Simulation summary

- CH3NH2_ad → CH3NH_ad + H_ad on the (010) facet of ScSi terminated by both Sc and Si (axis lengths c < a < b): rev-vdW-DF2 (remark: not checked against measurements; the program warned about an electronic state) reaction energy at infinite separation of the adsorbed species -0.58 eV
- amorphous phase of In-Ga-Zn-O with 3:1:1 cation stoichiometry, In atom (bonded to 6 O at 2.14 to 2.28 Å), quenched sample no. 2, free of defects: HSE06 on r²SCAN geometries (remark: such values missed their lab check, which had only other elements; a learned potential made the glass) indium-115 quadrupolar coupling C_Q -186 MHz
- methyl-terminated OSG (SiCOH) with Me/Si ≈ 0.33 (Si30C10O55H30 cell), one CO2 molecule, most stable site in a single supercell, center 2.32 Å from the nearest unperturbed host atom, shortest guest–host distance d(O–H) = 2.48 Å: PBE0-D3(BJ) on r²SCAN+rVV10 geometries (remark: not checked against measurements; the glass is a bond-switching model) solution energy (relative to the free gas, negative if bound) -0.36 eV
- cyclo[CH(O)CHCHCHCH] adsorbed on Ru(10-15): rev-vdW-DF2 nearest-neighbour O_ads–Ru_surf distance 2.00 Å, nearest-neighbour C_ads–Ru_surf distance 2.17 Å, intramolecular O–C bond length of the adsorbed species 1.41 Å, largest C-C bond length inside the adsorbate 1.54 Å
- cleavage of adsorbed SiBrCl2 into adsorbed SiCl2 and one Br adatom on the Si-terminated (021) face of TiSi2 in the C49 structure (lattice constants ordered a < c < b): optB88-vdW//rev-vdW-DF2 (remark: not checked against measurements) reaction energy at infinite separation of the adsorbed species -0.60 eV
- gaseous MnOF⁻, sextet, anion of: fluorooxomanganese: ωB97X-D3(BJ) harmonic wavenumber of normal mode 1 of 4 in order of increasing frequency 117 1/cm, harmonic wavenumber of normal mode 2 of 4 in order of increasing frequency 121 1/cm, harmonic wavenumber of normal mode 3 of 4 in order of increasing frequency 493 1/cm, harmonic wavenumber of normal mode 4 of 4 in order of increasing frequency 814 1/cm
- Ga-Zn-O in the amorphous phase (Ga:Zn at. ratio 1:2), O atom (bonded to 3 Zn; to 4 Zn without the defect; 3.41 Å from the defect) at an O vacancy (charge +2; the missing O was bonded to 1 Ga and 3 Zn; nearest metals Ga at 2.1 Å, Zn at 2.2 Å, Zn at 2.4 Å, Zn at 3.1 Å and Zn at 3.1 Å): LAK on r²SCAN geometries (remark: such values missed their lab check; a learned potential made the glass; the sign means little, as η is near 1) ¹⁷O quadrupolar coupling constant C_Q -3.53 MHz
- bare Cu(111), tetrakis(dimethylamido)hafnium adsorbed on a full inhibitor layer of butanethiol (bound by BuSH → C4H9S* + ½ H2; 6.1 per nm²), 1.48 nm² cell: r²SCAN+rVV10 minimum molecule–inhibitor H–H distance 2.34 Å, height of the precursor Hf atom above the topmost heavy atom of the undisturbed layer 4.4 Å, Q_Bader(adsorbate) 0.01 e
- gas-phase reaction Hf(CH3)2Cp2 + cyclo[NHSiH2NHSiH2] → Hf(NHSiH2NHSiH2CH3)(CH3)Cp2, second reactant: a molecular model of a silazane ring of two Si; surface modeled: silicon nitride: transition-state theory with Eckart tunneling on ωB97M-V//ωB97X-D3(BJ) (remark: not checked against measurements; a structure keeps a stray imaginary mode) log10(k∞/cm³ molecule⁻¹ s⁻¹) at 100 °C -24.5, log10(k∞/cm³ molecule⁻¹ s⁻¹) at 200 °C -23.0, log10(k∞/cm³ molecule⁻¹ s⁻¹) at 300 °C -22.0, log10(k∞/cm³ molecule⁻¹ s⁻¹) at 400 °C -21.2
- C dangling bond on a top-layer C_Si antisite back-bonded to three C atoms near the polar-face SiO2/4H-SiC interface (model 4), 0.9 Å into the 4H-SiC from interface 1, the Si face, (0001), of 4H-SiC against SiO2, total charge 0, reaction: C-H + HF → C-F + H2: HSE06 + transition-state theory with a kT/h prefactor (remark: one path at one site in one model; an end point may not be fully relaxed; more than one step, with one saddle converged; a lower spin state wasn't relaxed; not checked against measurements) common logarithm of the forward rate coefficient in s⁻¹, with zero-point correction, at 125 °C -36.2, common logarithm of the forward rate coefficient in s⁻¹, with zero-point correction, at 400 °C -15.9, zero-point-corrected log10 of the reverse reaction rate in s⁻¹ at 125 °C -25.8, zero-point-corrected log10 of the reverse reaction rate in s⁻¹ at 400 °C -9.7
- gas-phase reaction Sc(OiPr)3 → Sc(OiPr)2 + OiPr: a collision-limit estimate on ωB97M-V//PBE0-D3(BJ) (remark: not checked against measurements) log10 of the upper limit to the high-pressure-limit rate constant (s⁻¹) at 200 °C -34.0, log10 of the upper limit to the high-pressure-limit rate constant (s⁻¹) at 300 °C -24.8, log10 of the upper limit to the high-pressure-limit rate constant (s⁻¹) at 400 °C -18.3
- the gas-phase dissociative ionization e⁻ + Mg(OMe)2 → Mg(OMe) + OCH3⁺ (rearranged) + 2 e⁻: r²SCAN-D4//ωB97X-D3(BJ) (remark: not checked against measurements) thermochemical threshold Eth(0 K) 11.19 eV